Calculated properties

## monoclinic HfO₂, Si-on-Hf substitution (SiHf), charge 0
DFT-r2SCAN results
Bader partial charge q on one hafnium atom lying 3.8 Å from the defect center: 2.65 e